Simulation summary

Calculations on Sr7Au3 (P63mc) (r2SCAN structure) with LAK + Boltzmann transport with a constant relaxation time (remark: the same calculation in r2SCAN missed its lab check on Hall coefficients for a constant mean free path) yield a low-field ordinary Hall constant at 295 K for a field applied along the a direction (positive if hole-like) of -3.82 ×10⁻¹⁰ m³/C, a weak-field ordinary Hall constant at 295 K for a c-axis field (positive if hole-like) of 25.4 ×10⁻¹⁰ m³/C and a directional mean of the ordinary Hall coefficient for ω_cτ ≪ 1 at 295 K (R_H < 0 for electrons) of 5.91 ×10⁻¹⁰ m³/C. With PBEsol + Boltzmann transport with a constant mean free path, we obtain for Pt3Ga (P4/mbm) (r2SCAN structure) (remark: the same calculation in r2SCAN missed its lab check; the mean Hall coefficient's sign depends on the scattering that is assumed) a low-field ordinary Hall constant at 295 K for a field applied along the a direction (positive if hole-like) of -2.78 ×10⁻¹⁰ m³/C, a weak-field ordinary Hall constant at 295 K for a c-axis field (positive if hole-like) of 0.306 ×10⁻¹⁰ m³/C and a directional mean of the ordinary Hall coefficient for ω_cτ ≪ 1 at 295 K (R_H < 0 for electrons) of -1.75 ×10⁻¹⁰ m³/C. Calculations on YCuSi (P63/mmc) (r2SCAN structure) with r2SCAN+SOC + Boltzmann transport with a constant relaxation time (remark: the same calculation in r2SCAN missed its lab check on Hall coefficients for a constant mean free path; the mean Hall coefficient's sign depends on the scattering that is assumed) yield a low-field ordinary Hall constant at 295 K for a field applied along the a direction (positive if hole-like) of 9.13 ×10⁻¹⁰ m³/C, a weak-field ordinary Hall constant at 295 K for a c-axis field (positive if hole-like) of 22.6 ×10⁻¹⁰ m³/C and a directional mean of the ordinary Hall coefficient for ω_cτ ≪ 1 at 295 K (R_H < 0 for electrons) of 13.6 ×10⁻¹⁰ m³/C. With HSE06 + Boltzmann transport with a constant mean free path, we obtain for Li2RhIn (F-43m) (r2SCAN structure) (remark: the same calculation in r2SCAN missed its lab check; the mean Hall coefficient's sign depends on the scattering that is assumed) a normal Hall coefficient at 295 K (low field, negative for n-type conduction) of -0.314 ×10⁻¹⁰ m³/C. With r2SCAN+SOC + Boltzmann transport with a constant relaxation time, we obtain for Pd3Bi2S2 (I213) (r2SCAN structure) (remark: the same calculation in r2SCAN missed its lab check on Hall coefficients for a constant mean free path) a normal Hall coefficient at 295 K (low field, negative for n-type conduction) of 11.2 ×10⁻¹⁰ m³/C. With PBEsol + Boltzmann transport with a constant relaxation time, we obtain for A15 Mo3Ge (r2SCAN structure) (remark: the same calculation in r2SCAN missed its lab check on Hall coefficients for a constant mean free path; the mean Hall coefficient's sign depends on the scattering that is assumed) a normal Hall coefficient at 295 K (low field, negative for n-type conduction) of 0.247 ×10⁻¹⁰ m³/C. Calculations on CrB-type SrSi (Cmcm) (r2SCAN structure, axes c < a < b) with r2SCAN+SOC + Boltzmann transport with a constant mean free path (remark: the same calculation in r2SCAN missed its lab check; the mean Hall coefficient's sign depends on the scattering that is assumed; so anisotropic that a polycrystal's value can lie far from the mean) yield a low-field ordinary Hall constant at 295 K for a field applied along the a direction (positive if hole-like) of -19.8 ×10⁻¹⁰ m³/C, a low-field ordinary Hall constant at 295 K for a field applied along the b direction (positive if hole-like) of 15.5 ×10⁻¹⁰ m³/C, a weak-field ordinary Hall constant at 295 K for a c-axis field (positive if hole-like) of -6.94 ×10⁻¹⁰ m³/C and a directional mean of the ordinary Hall coefficient for ω_cτ ≪ 1 at 295 K (R_H < 0 for electrons) of -3.73 ×10⁻¹⁰ m³/C. With r2SCAN + Boltzmann transport with a constant relaxation time, we obtain for YPd3S4 (Pm-3n) (r2SCAN structure) (remark: this method missed its lab check on Hall coefficients for a constant mean free path; the mean Hall coefficient's sign depends on the scattering that is assumed) a normal Hall coefficient at 295 K (low field, negative for n-type conduction) of -6.72 ×10⁻¹⁰ m³/C. Calculations on ZrRhGa (P-62m) (r2SCAN structure) with r2SCAN + Boltzmann transport with a constant relaxation time (remark: this method missed its lab check on Hall coefficients for a constant mean free path; so anisotropic that a polycrystal's value can lie far from the mean) yield a low-field ordinary Hall constant at 295 K for a field applied along the a direction (positive if hole-like) of -1.80 ×10⁻¹⁰ m³/C, a weak-field ordinary Hall constant at 295 K for a c-axis field (positive if hole-like) of 4.24 ×10⁻¹⁰ m³/C and a directional mean of the ordinary Hall coefficient for ω_cτ ≪ 1 at 295 K (R_H < 0 for electrons) of 0.212 ×10⁻¹⁰ m³/C. Calculations on hcp Zn (P63/mmc) (r2SCAN structure) with r2SCAN + Boltzmann transport with a constant mean free path (remark: this method missed its lab check; a component's sign depends on the scattering that is assumed) yield a low-field ordinary Hall constant at 295 K for a field applied along the a direction (positive if hole-like) of 0.509 ×10⁻¹⁰ m³/C, a weak-field ordinary Hall constant at 295 K for a c-axis field (positive if hole-like) of 3.50 ×10⁻¹⁰ m³/C and a directional mean of the ordinary Hall coefficient for ω_cτ ≪ 1 at 295 K (R_H < 0 for electrons) of 1.50 ×10⁻¹⁰ m³/C. With PBEsol + Boltzmann transport with a constant relaxation time, we obtain for LaAu (Pnma) (r2SCAN structure, axes b < c < a) (remark: the same calculation in r2SCAN missed its lab check on Hall coefficients for a constant mean free path; a component's sign depends on the scattering that is assumed) a low-field ordinary Hall constant at 295 K for a field applied along the a direction (positive if hole-like) of 6.64 ×10⁻¹⁰ m³/C, a low-field ordinary Hall constant at 295 K for a field applied along the b direction (positive if hole-like) of -2.71 ×10⁻¹⁰ m³/C, a weak-field ordinary Hall constant at 295 K for a c-axis field (positive if hole-like) of -8.17 ×10⁻¹⁰ m³/C and a directional mean of the ordinary Hall coefficient for ω_cτ ≪ 1 at 295 K (R_H < 0 for electrons) of -1.41 ×10⁻¹⁰ m³/C. Calculations on Ba5Sn3 (I4/mcm) (r2SCAN structure) with LAK + Boltzmann transport with a constant mean free path (remark: the same calculation in r2SCAN missed its lab check; its Fermi surface is small, so slight doping could change this greatly; so anisotropic that a polycrystal's value can lie far from the mean) yield a low-field ordinary Hall constant at 295 K for a field applied along the a direction (positive if hole-like) of -126 ×10⁻¹⁰ m³/C, a weak-field ordinary Hall constant at 295 K for a c-axis field (positive if hole-like) of 163 ×10⁻¹⁰ m³/C and a directional mean of the ordinary Hall coefficient for ω_cτ ≪ 1 at 295 K (R_H < 0 for electrons) of -29.9 ×10⁻¹⁰ m³/C. With r2SCAN+SOC + Boltzmann transport with a constant relaxation time, we obtain for LuNi4Sn (F-43m) (r2SCAN structure) (remark: the same calculation in r2SCAN missed its lab check on Hall coefficients for a constant mean free path) a normal Hall coefficient at 295 K (low field, negative for n-type conduction) of 2.31 ×10⁻¹⁰ m³/C. With r2SCAN + Boltzmann transport with a constant relaxation time, we obtain for W3NiB3 (Cmcm) (r2SCAN structure, axes a < b < c) (remark: this method missed its lab check on Hall coefficients for a constant mean free path) a low-field ordinary Hall constant at 295 K for a field applied along the a direction (positive if hole-like) of -3.51 ×10⁻¹⁰ m³/C, a low-field ordinary Hall constant at 295 K for a field applied along the b direction (positive if hole-like) of -2.09 ×10⁻¹⁰ m³/C, a weak-field ordinary Hall constant at 295 K for a c-axis field (positive if hole-like) of -4.01 ×10⁻¹⁰ m³/C and a directional mean of the ordinary Hall coefficient for ω_cτ ≪ 1 at 295 K (R_H < 0 for electrons) of -3.20 ×10⁻¹⁰ m³/C. With LAK + Boltzmann transport with a constant mean free path, we obtain for ReGe2 (C2/m) (r2SCAN structure, axes b < c < a) (remark: the same calculation in r2SCAN missed its lab check; a component's sign depends on the scattering that is assumed; so anisotropic that a polycrystal's value can lie far from the mean) a directional mean of the ordinary Hall coefficient for ω_cτ ≪ 1 at 295 K (R_H < 0 for electrons) of 1.34 ×10⁻¹⁰ m³/C. Calculations on Lu2Ir3Si5 (Ibam) (r2SCAN structure, axes c < a < b) with HSE06 + Boltzmann transport with a constant mean free path (remark: the same calculation in r2SCAN missed its lab check) yield a low-field ordinary Hall constant at 295 K for a field applied along the a direction (positive if hole-like) of 8.87 ×10⁻¹⁰ m³/C, a low-field ordinary Hall constant at 295 K for a field applied along the b direction (positive if hole-like) of 0.154 ×10⁻¹⁰ m³/C, a weak-field ordinary Hall constant at 295 K for a c-axis field (positive if hole-like) of 6.04 ×10⁻¹⁰ m³/C and a directional mean of the ordinary Hall coefficient for ω_cτ ≪ 1 at 295 K (R_H < 0 for electrons) of 5.02 ×10⁻¹⁰ m³/C. Calculations on YIrGe (Pnma) (r2SCAN structure, axes b < a < c) with r2SCAN+SOC + Boltzmann transport with a constant relaxation time (remark: the same calculation in r2SCAN missed its lab check on Hall coefficients for a constant mean free path; the mean Hall coefficient's sign depends on the scattering that is assumed) yield a low-field ordinary Hall constant at 295 K for a field applied along the a direction (positive if hole-like) of 6.70 ×10⁻¹⁰ m³/C, a low-field ordinary Hall constant at 295 K for a field applied along the b direction (positive if hole-like) of 2.56 ×10⁻¹⁰ m³/C, a weak-field ordinary Hall constant at 295 K for a c-axis field (positive if hole-like) of -3.29 ×10⁻¹⁰ m³/C and a directional mean of the ordinary Hall coefficient for ω_cτ ≪ 1 at 295 K (R_H < 0 for electrons) of 1.99 ×10⁻¹⁰ m³/C. With r2SCAN+SOC + Boltzmann transport with a constant mean free path, we obtain for Cs2In3 (I4/mmm) (r2SCAN structure) (remark: the same calculation in r2SCAN missed its lab check; its Fermi surface is small, so slight doping could change this greatly; it has a gap, or nearly one, in some functional, so may be no metal; the mean Hall coefficient's sign depends on the scattering that is assumed; may not be converged; so anisotropic that a polycrystal's value can lie far from the mean) a low-field ordinary Hall constant at 295 K for a field applied along the a direction (positive if hole-like) of 1100 ×10⁻¹⁰ m³/C, a weak-field ordinary Hall constant at 295 K for a c-axis field (positive if hole-like) of -2080 ×10⁻¹⁰ m³/C and a directional mean of the ordinary Hall coefficient for ω_cτ ≪ 1 at 295 K (R_H < 0 for electrons) of 41.9 ×10⁻¹⁰ m³/C. Calculations on rocksalt LaTe (r2SCAN structure) with r2SCAN+SOC + Boltzmann transport with a constant relaxation time (remark: the same calculation in r2SCAN missed its lab check on Hall coefficients for a constant mean free path; without dispersion, so weakly bound layers or chains may lie too far apart) yield a normal Hall coefficient at 295 K (low field, negative for n-type conduction) of -3.69 ×10⁻¹⁰ m³/C. Calculations on NbO (Pm-3m) with r2SCAN + Boltzmann transport with electron-phonon scattering (remark: this method missed its lab check on Hall coefficients for a constant mean free path) yield a normal Hall coefficient at 295 K (low field, negative for n-type conduction) of 3.67 ×10⁻¹⁰ m³/C and a phonon-limited μ_H(295 K) of 20 cm²/(V s). Calculations on Ni2Zn3Si (Fd-3m) (r2SCAN structure) with LAK + Boltzmann transport with a constant relaxation time (remark: the same calculation in r2SCAN missed its lab check on Hall coefficients for a constant mean free path) yield a normal Hall coefficient at 295 K (low field, negative for n-type conduction) of 1.55 ×10⁻¹⁰ m³/C. With RPBE + Boltzmann transport with electron-phonon scattering, we obtain for CaGe (Cmcm) (axes c < a < b) (remark: the same calculation in r2SCAN missed its lab check on Hall coefficients for a constant mean free path; so anisotropic that a polycrystal's value can lie far from the mean; the functionals disagree on the Hall coefficient's sign) a low-field ordinary Hall constant at 295 K for a field applied along the a direction (positive if hole-like) of -9.71 ×10⁻¹⁰ m³/C, a low-field ordinary Hall constant at 295 K for a field applied along the b direction (positive if hole-like) of 9.93 ×10⁻¹⁰ m³/C, a weak-field ordinary Hall constant at 295 K for a c-axis field (positive if hole-like) of 3.04 ×10⁻¹⁰ m³/C, a directional mean of the ordinary Hall coefficient for ω_cτ ≪ 1 at 295 K (R_H < 0 for electrons) of 1.09 ×10⁻¹⁰ m³/C and a 295 K Hall mobility calculated from directional means (phonon scattering only) of 3.1 cm²/(V s). Calculations on NiBi2 (C2/m) (r2SCAN structure, axes b < c < a) with LAK + Boltzmann transport with a constant relaxation time (remark: the same calculation in r2SCAN missed its lab check on Hall coefficients for a constant mean free path; the mean Hall coefficient's sign depends on the scattering that is assumed) yield a directional mean of the ordinary Hall coefficient for ω_cτ ≪ 1 at 295 K (R_H < 0 for electrons) of 0.351 ×10⁻¹⁰ m³/C. Calculations on SrAg2 (Imma) (r2SCAN structure, axes a < b < c) with HSE06 + Boltzmann transport with a constant mean free path (remark: the same calculation in r2SCAN missed its lab check) yield a low-field ordinary Hall constant at 295 K for a field applied along the a direction (positive if hole-like) of -5.34 ×10⁻¹⁰ m³/C, a low-field ordinary Hall constant at 295 K for a field applied along the b direction (positive if hole-like) of -3.00 ×10⁻¹⁰ m³/C, a weak-field ordinary Hall constant at 295 K for a c-axis field (positive if hole-like) of -2.25 ×10⁻¹⁰ m³/C and a directional mean of the ordinary Hall coefficient for ω_cτ ≪ 1 at 295 K (R_H < 0 for electrons) of -3.53 ×10⁻¹⁰ m³/C. Calculations on monoclinic TaNi3 (r2SCAN structure, axes a < b < c) with LAK + Boltzmann transport with a constant relaxation time (remark: the same calculation in r2SCAN missed its lab check on Hall coefficients for a constant mean free path; the mean Hall coefficient's sign depends on the scattering that is assumed; so anisotropic that a polycrystal's value can lie far from the mean) yield a directional mean of the ordinary Hall coefficient for ω_cτ ≪ 1 at 295 K (R_H < 0 for electrons) of 3.13 ×10⁻¹⁰ m³/C. Calculations on Sr2Pb3 (P4/mbm) (r2SCAN structure) with LAK + Boltzmann transport with a constant mean free path (remark: the same calculation in r2SCAN missed its lab check) yield a low-field ordinary Hall constant at 295 K for a field applied along the a direction (positive if hole-like) of 1.34 ×10⁻¹⁰ m³/C, a weak-field ordinary Hall constant at 295 K for a c-axis field (positive if hole-like) of 10.3 ×10⁻¹⁰ m³/C and a directional mean of the ordinary Hall coefficient for ω_cτ ≪ 1 at 295 K (R_H < 0 for electrons) of 4.33 ×10⁻¹⁰ m³/C. With r2SCAN+SOC + Boltzmann transport with a constant relaxation time, we obtain for HfGa (Pbcm) (r2SCAN structure, axes c < b < a) (remark: the same calculation in r2SCAN missed its lab check on Hall coefficients for a constant mean free path; so anisotropic that a polycrystal's value can lie far from the mean) a low-field ordinary Hall constant at 295 K for a field applied along the a direction (positive if hole-like) of -5.82 ×10⁻¹⁰ m³/C, a low-field ordinary Hall constant at 295 K for a field applied along the b direction (positive if hole-like) of 1.99 ×10⁻¹⁰ m³/C, a weak-field ordinary Hall constant at 295 K for a c-axis field (positive if hole-like) of -2.56 ×10⁻¹⁰ m³/C and a directional mean of the ordinary Hall coefficient for ω_cτ ≪ 1 at 295 K (R_H < 0 for electrons) of -2.13 ×10⁻¹⁰ m³/C. Calculations on Cu3Au-type TiPt3 (r2SCAN structure) with HSE06 + Boltzmann transport with a constant mean free path (remark: the same calculation in r2SCAN missed its lab check; the mean Hall coefficient's sign depends on the scattering that is assumed; may not be converged) yield a normal Hall coefficient at 295 K (low field, negative for n-type conduction) of -26.6 ×10⁻¹⁰ m³/C. Calculations on orthorhombic RuB2 (r2SCAN structure, axes a < c < b) with LAK + Boltzmann transport with a constant mean free path (remark: the same calculation in r2SCAN missed its lab check; a component's sign depends on the scattering that is assumed) yield a low-field ordinary Hall constant at 295 K for a field applied along the a direction (positive if hole-like) of -2.60 ×10⁻¹⁰ m³/C, a low-field ordinary Hall constant at 295 K for a field applied along the b direction (positive if hole-like) of -0.145 ×10⁻¹⁰ m³/C, a weak-field ordinary Hall constant at 295 K for a c-axis field (positive if hole-like) of 4.47 ×10⁻¹⁰ m³/C and a directional mean of the ordinary Hall coefficient for ω_cτ ≪ 1 at 295 K (R_H < 0 for electrons) of 0.575 ×10⁻¹⁰ m³/C. With LAK + Boltzmann transport with a constant relaxation time, we obtain for Ti3AlN (Pm-3m) (r2SCAN structure) (remark: the same calculation in r2SCAN missed its lab check on Hall coefficients for a constant mean free path; the lattice has imaginary phonons at 295 K in one or more functionals) a normal Hall coefficient at 295 K (low field, negative for n-type conduction) of 6.63 ×10⁻¹⁰ m³/C. With PBEsol + Boltzmann transport with a constant mean free path, we obtain for PtAg3 (Pm-3m) (r2SCAN structure) (remark: the same calculation in r2SCAN missed its lab check) a normal Hall coefficient at 295 K (low field, negative for n-type conduction) of -0.698 ×10⁻¹⁰ m³/C. With PBEsol + Boltzmann transport with a constant mean free path, we obtain for Mo3Te4 (R-3) (r2SCAN structure) (remark: the same calculation in r2SCAN missed its lab check; the mean Hall coefficient's sign depends on the scattering that is assumed) a low-field ordinary Hall constant at 295 K for a field applied along the a direction (positive if hole-like) of -33.0 ×10⁻¹⁰ m³/C, a weak-field ordinary Hall constant at 295 K for a c-axis field (positive if hole-like) of 56.3 ×10⁻¹⁰ m³/C and a directional mean of the ordinary Hall coefficient for ω_cτ ≪ 1 at 295 K (R_H < 0 for electrons) of -3.23 ×10⁻¹⁰ m³/C.